DD-PBE0 on HSE06 geometries run on quartz (O2Si) (P3221), zirconium-sulfur pair (ZrSi–SO), charge -1, spin 1/2, about C1 symmetry, nucleus: Zr with 3 O at 1.97 to 2.00 Å and 1 S at 2.47 Å, part of the defect and with the most spin (remark: hardly checked against measurements for such a metal; much of the isotropic part may be the PAW potential's error; the isotropic part is numerically unsure by about 3 MHz; the orbital term is left out, and may be large; the isotropic part lacks core polarization) finished: isotropic component of the ⁹¹Zr hyperfine tensor = -155 MHz
r2SCAN on r2SCAN+rVV10 geometries run on hydroxylated hexagonal La2O3(0001) (10.0 OH/nm²), intact adsorbed aniline, areal coverage of 0.83 per square nanometer (remark: one of several forms of this termination; the surface is metastable, as it has a lower form; a bond of the surface opens) finished: adsorbate-induced vacuum level shift relative to the adsorbate-free surface = 0.08 eV
rev-vdW-DF2 run on elementary step SiHCl3(ads) → SiCl3(ads) + H(ads) on NiSi(111) terminated by both Ni and Si, at a 1-dimethylamino-2-propoxide precoverage of 1.9 nm⁻², 1.54 nm² cell, dmap: 1-dimethylamino-2-propoxide (remark: the layer has a lower arrangement that the search missed; the barrier may be too low, as DFT didn't follow the whole path) finished: Si-H bond length in the transition state (breaking bond) = 1.77 Å, imaginary frequency of the transition state (magnitude, rigid slab) = 621 cm^-1, net adsorbate charge at the transition state from Bader analysis = -0.47 e, ΔZPE‡ (forward) = -0.14 eV
r2SCAN+rVV10//rev-vdW-DF2 run on reaction Ru(dmpd)2* → Ru(dmpd)* + dmpd* on Ru(10-15) precovered with 5.9 CO per nm², 1.69 nm² cell, dmpd: 2,4-dimethylpentadienyl (remark: the same calculation in rev-vdW-DF2 missed its lab check on clean surfaces' barriers; a lower path may have been missed; DFT didn't follow the whole path) finished: barrier height from the adsorbed reactant to the transition state = 0.07 eV
ωB97M-V//ωB97X-D3(BJ) run on gaseous CoCp(NMe3), name: (cyclopentadienyl)(trimethylamine)cobalt (remark: the ion is at best metastable) finished: Co 4s character of the added electron's orbital in the dissociated anion = 73 %, contribution from outside the free atoms' occupied shells to the added electron's orbital in the fragmented anion = 22 %, RMS orbital radius r_rms of the additional electron in the fragmented negative ion = 2.3 Å
PBEsol ΔSCF on r2SCAN+rVV10 geometries run on bare Cu(111), surface Cu atom (bonded to H and 9 Cu; level with the adsorbate-free surface's top heavy atom; one of 6 alike) beside the adsorbed product of the step SiH3* → SiH2* + H* (earlier: SiH4 dissociates at its bond to H), coverage 1.14 per nm² (remark: its lab check passed, but had no case like this; the product may have lower forms) finished: Cu 2p3/2 BE (vs. EF, one-point calibration to experiment) = 932.68 eV, copper 2p3/2 core-electron binding energy shift (ΔCEBE) from the same level in the substrate = -0.13 eV
rev-vdW-DF2 run on elementary step Ti(CH3)Cl3(ads) + H(ads) → TiCl3(ads) + CH4(ads) on C54-TiSi2(131) (Si/Ti termination, axes a < b < c) finished: Ti-C bond length in the transition state (breaking bond) = 2.23 Å, d(C–H) at the transition state for the incipient bond = 1.73 Å, imaginary frequency of the transition state (magnitude, rigid slab) = 818 cm^-1, net adsorbate charge at the transition state from Bader analysis = -0.84 e, ΔZPE‡ (forward) = -0.01 eV
DFT-LDA run on perovskite-structured LaLuO3, (111) film at 0% biaxial strain, space group Pnma, pseudocubic axes a ≤ b ≤ c (remark: the same calculation in r2SCAN+rVV10 missed its lab check; r2SCAN+rVV10 missed a lab check of how strain shifts anatase's soft mode) finished: wavenumber of the soft transverse optical phonon polarised along a = 130 cm^-1, soft-mode frequency along the b axis = 130 cm^-1, soft-mode frequency ωs in the c direction = 89 cm^-1, ratio of the soft-mode dielectric strength to the ionic permittivity along a = 0.21, soft-mode fraction of the ionic dielectric tensor component ε_ion,bb = 0.21, soft-mode fraction of the ionic dielectric constant along c = 0.46
optB86b-vdW on r2SCAN geometries run on WC (P-6m2), interstitial Ti (remark: not checked against measurements) finished: heat of solution of Ti from bulk titanium = 9.21 eV
optB86b-vdW run on a 6-layer stack of MoS2 in AbA BcB CaC BcB CaC BcB stacking, sites lettered from the bottom, anions in capitals (remark: not checked against measurements) finished: V_2 − V_1 (mean electrostatic potential at each layer's atoms, layers numbered from the bottom) = -50.2 mV, V_3 − V_2 (mean electrostatic potential at each layer's atoms, layers numbered from the bottom) = -57.7 mV, V_4 − V_3 (mean electrostatic potential at each layer's atoms, layers numbered from the bottom) = 56.7 mV, V_5 − V_4 (mean electrostatic potential at each layer's atoms, layers numbered from the bottom) = -56.7 mV, V_6 − V_5 (mean electrostatic potential at each layer's atoms, layers numbered from the bottom) = 48.6 mV
PBEsol on r2SCAN+rVV10 geometries run on layered Ruddlesden-Popper perovskite Sr5Zr4O13, orthorhombic Cmc2_1, stress-free, axes of the undistorted Ruddlesden-Popper cell, a ≤ b (remark: not checked against measurements) finished: average Born effective charge of O along the a axis = -2.76 e, average Born effective charge of O along the b axis = -2.76 e, Born effective charge along c averaged over all O ions = -2.71 e
HSE06 hybrid DFT run on H_i near the Al2O3/InP(001) interface with In termination, 0.5 Å into the amorphous Al2O3 from interface 2, the lower cation-terminated (001) face of InP against Al2O3, bonded to 1 O at charge +1, Fermi level at the VBM of InP, against H2 molecules (remark: one site in one model; includes a wider rearrangement of the stack; not checked against measurements) finished: formation energy for a defect charge of +1 = -1.89 eV
LAK on r2SCAN geometries run on amorphous In-Ga-Zn-O (In:Ga:Zn = 2:1:2), Ga atom (bonded to 4 O; to 5 O without the defect; 2.86 Å from the defect) at interstitial H (charge +1; as a hydroxyl; nearest metals Zn at 2.3 Å, Ga at 2.5 Å, Zn at 2.5 Å, In at 2.7 Å and Ga at 2.9 Å) (remark: such values missed their lab check; a learned potential made the glass; the sign means little, as η is near 1) finished: ⁷¹Ga quadrupolar coupling constant C_Q = 15.0 MHz
ωB97M-V//r2SCAN+rVV10 run on fluorinated rutile SnO2(110) (9.3 F/nm²), reaction Sn* + 4 F* + 3 NH3(g) → Sn vacancy + SnF(NH2)3(g) + 3 HF(g) at a top Sn atom (originally bonded to 5 O and 1 F), simulation cell with a 1.29 nm² cross-section parallel to the surface (remark: r2SCAN+rVV10 missed its lab check on which materials etch; sensitive to the slab's thickness) finished: overall reaction energy per atom removed = 7.26 eV
DD-r2SCAN run on CdTe, germanium atom occupying a cadmium lattice site (GeCd), net magnetization 0 μB (q = +2), 1 μB (q = +1) (remark: from an extrapolated curve; such barriers missed their lab check, and real ones can be far lower) finished: classical barrier for electron capture at charge state +2 (configuration-coordinate diagram) = 0.46 eV
PBEsol on HSE06 geometries run on ferroelectric orthorhombic HfO2, fluorine-fluorine pair (FO–FO), charge +1, spin 1/2, on the O site with 3 Hf at a mean 2.10 Å and the O site with 3 Hf at a mean 2.10 Å, about C1 symmetry, nucleus: Hf with 7 O at 2.06 to 2.23 Å, 3.33 Å from the atom with the most spin (remark: hardly checked against measurements for such a metal; this charge is never the stable one; the electron may be partly the host's own; the orbital term is left out, and may be large; the isotropic part lacks core polarization) finished: isotropic hyperfine coupling constant of ¹⁷⁷Hf = -6.71 MHz, ¹⁷⁷Hf dipolar HFC A_dip (A∥ = A_iso + 2A_dip) = 2.54 MHz
r2SCAN on r2SCAN+rVV10 geometries run on OH/H-terminated Si(100)-(2×1) (one of each per dimer, all OH on the same side of the dimer row), C atom (bonded to 2 H, N and C; one of 4 alike) of intact adsorbed Hf(NEtMe)4, areal coverage of 0.42 per square nanometer (remark: the surface is metastable, as it has a lower form; at best metastable, as a reacted form is lower) finished: atoms-in-molecules (AIM) charge on C in the ground state = 0.39 e, q_Bader(C) with the core hole (hole charge included) = -0.73 e, increase in the adsorbate's Bader electron population with the core hole (an overestimate of the charge transfer) = 0.09, spread of initial-state C 1s binding-energy shifts over like sites (maximum minus minimum) = 0.25 eV
r2SCAN meta-GGA run on HfSiO4 (I41/amd), La on Hf's site next to Ti on Hf's site, in its lowest form at each charge (remark: not checked against measurements) finished: relaxation volume ΔV_rel of the 0 charge state = 12.0 Å³
r2SCAN meta-GGA run on a-Ga-Zn-O (cation ratio Ga:Zn = 5:1), O atom (bonded to 3 Ga; 3.28 Å from the defect) at an O vacancy (charge +2; the missing O was bonded to 3 Ga; nearest metals Ga at 2.0 Å, Ga at 2.2 Å, Ga at 2.2 Å, Ga at 3.1 Å and Ga at 3.6 Å) (remark: such values missed their lab check; a learned potential made the glass; the sign means little, as η is near 1) finished: ¹⁷O quadrupole coupling constant (C_Q) = 4.34 MHz, quadrupolar asymmetry parameter ηQ = 0.90
rev-vdW-DF2 run on AlN(10-10) with 1 ML OH atop surface Al and 1 ML H atop surface N (one per site), band of the bend of NH bonded to three Al (the lower in wavenumber of 2 such; one mode per cell) at the reacting site before the step O-H* + HfCl4 → O-HfCl3* + HCl, cell covering 0.9 square nanometres finished: harmonic vibrational wavenumber ν̃ = 931 cm^-1
HSE06 hybrid DFT run on anatase TiO2 (I41/amd), interstitial Ru, in the lowest form on its migration path (remark: not checked against measurements) finished: relaxation volume in charge state +2 with the Fermi level at the valence band maximum = 11.3 Å³, relaxation volume at charge +2, Fermi level at the bottom of the conduction band = 10.8 Å³
r2SCAN meta-GGA run on Ag on Ta's site in amorphous Ta39Al14N47, mean over sites (remark: not checked against measurements; a learned potential made the glass; some hops differ from the host atom's; some hops don't start from their lowest state; only 2 sites gave a value; sites were chosen for an easy hop of the host's atom) finished: dopant–vacancy pair binding energy, adjacent Ta vacancy, positive if attractive = -0.45 eV, excess activation energy of vacancy-mediated hopping over Ta's own (hop barrier difference less vacancy binding) = -0.76 eV
HSE06 on r2SCAN geometries run on Rh atom dissolved interstitially in amorphous ZrO2, q = +2, EF = Eg/2 above the VBM, average of the lowest-energy sites of all cells (remark: not checked against measurements; a learned potential made the glass) finished: solution energy relative to an isolated Rh atom = -3.64 eV
r2SCAN+rVV10 run on free-standing (001) slab of polar orthorhombic (Pca21) ZrO2 with 6 cation layers, polar axis along c, uptake of 1 HCl per face per 27 Å² cell, face polarity as cut (remark: not checked against measurements; the film left that phase as it relaxed, and what it became depends on the search) finished: mean bond length of Cl bound to 1 cation (at the polarization's negative face) = 2.50 Å, mean Bader charge of Cl bound to 1 cation (at the polarization's negative face) = -0.70 e
ωB97M-V//ωB97X-D3(BJ) run on gaseous NbCl4(NHtBu), name: (tert-butylamido)tetrachloroniobium (remark: not checked against measurements; the ion is at best metastable) finished: adiabatic ionization energy = 8.64 eV
HSE06 (partly with r2SCAN force constants) + T-matrix and Boltzmann transport run on zinc-blende InP (F-43m), W on In's site, neutral, 1 unpaired electron, 1e20 defects/cm³ (remark: the same calculation in r2SCAN missed its lab check; leaves out scattering by the defect's spin or reorientation; from a small supercell, whose images affect the defect strongly) finished: phononic thermal conductivity kph at 200 K = 49.0 W/m-K, phononic thermal conductivity kph at 400 K = 27.1 W/m-K, phononic thermal conductivity kph at 600 K = 18.6 W/m-K
r2SCAN+rVV10 run on a-Y2O3, reaction Y-O + HBr → Y-Br + H-O of one molecule with one Y-O bond, one representative scissile bond (2.45 Å), attacked Y centre bound to 7 O, leaving-group O bound to 4 Y at 88°, 91° and 141° to the scissile bond (remark: this method missed its lab check on reaction energies; a learned potential made the glass; other bonds change too; the search is unsure in glasses with a metal; the molecule falls apart with no barrier; the attacked bond doesn't fully break) finished: reaction Gibbs energy at 25 °C and 1 bar partial pressure of each gas = -0.12 eV, reaction Gibbs energy at 400 °C and 1 bar partial pressure of each gas = 0.50 eV, reaction Gibbs energy at 900 °C and 1 bar partial pressure of each gas = 1.30 eV
LAK + Landauer transport run on Si-decorated Σ19 (331)[1-10] symmetric tilt GB in face-centred cubic Al, sitting substitutionally on Al positions, solute excess counted as 5.75 solute atoms per nm² (remark: the same calculation in r2SCAN missed its lab check on pure metals' clean boundaries; may not be converged) finished: ΔγGB (specific resistance change from the clean GB) = 0.014 fΩ m², areal resistance = 0.397 fΩ m², mean electron reflectivity = 34.8 %, Landauer conductance per unit cross-sectional area = 0.8771 ×10¹⁵ S/m²
transition-state theory on r2SCAN+rVV10 run on amorphous SiOCN with 11% H (modelled as Si40O40N18C10H14), reaction Si-C + HBr → Si-Br + H-C of one molecule with one Si-C bond, at one 1.84 Å bond picked as typical, with the attacked Si bonded to 1 O and 3 C, and the leaving C to 2 H and 2 Si at angles of 105°, 109° and 114° to the bond (remark: not checked against measurements; the glass is a bond-switching model; the highest of 2 saddles; a higher saddle may lie on the way; no tunnelling or back reaction) finished: log10(A/s⁻¹) at 25 °C (ZPE term included in A) = 10.6, log10 of the first-order rate constant in s⁻¹ at 400 °C for a molecule adjacent to the bond = -11.3, decadic logarithm of the rate in s⁻¹, normalised per bond, with the dissolved molecules in equilibrium with 1 bar of gas at 400 °C = -13.9, log10(A/s⁻¹) at 400 °C (ZPE term included in A) = 11.3, log10 of the first-order rate constant in s⁻¹ at 900 °C for a molecule adjacent to the bond = -1.5, decadic logarithm of the rate in s⁻¹, normalised per bond, with the dissolved molecules in equilibrium with 1 bar of gas at 900 °C = -5.7
r2SCAN meta-GGA run on NiSi2 (Fm-3m), indium atom occupying a silicon lattice site (InSi), rich limits from the elemental reference phases or the onset of spontaneous vacancy formation, neglecting secondary compound phases (remark: not checked against measurements) finished: In impurity formation energy in the Ni-rich limit, referenced to bulk In = 0.63 eV, In impurity formation energy in the Si-rich limit, referenced to bulk In = 0.79 eV
r2SCAN meta-GGA run on •Si≡Si3 defect near the HfO2/Si(001) interface, 0.7 Å into the Si from interface 2, the lower (001) face of Si against HfO2, total charge -1, reaction: Si-H → H in one of that atom's back bonds (remark: one path at one site in one model; a carrier stays in the bands, so the reacting atoms have another charge; the same calculation in HSE06 missed its lab check) finished: forward energy barrier = 1.42 eV, reverse energy barrier = 0.55 eV, ΔE_rxn = 0.87 eV
ωB97M-V/SMD//B3LYP-D4 with no outer waters run on [MoO(H2PO4)(OH)2(H2O)2] in water, distorted octahedral, doublet, ligand bound by 1 phosphoryl O, protonated at phosphoryl O ×2; ligand, in any protonation state: phosphate finished: Mo charge in Knizia's intrinsic atomic orbital scheme = 1.81 e, net charge on the H2PO4 ligand from IAO population analysis = -0.73 e, average IAO charge per water ligand = 0.14 e, mean IAO partial charge on the OH ligands = -0.41 e, net charge on the oxo O atom from IAO population analysis = -0.54 e, IAO partial charge of the most positively charged hydrogen atom = 0.449 e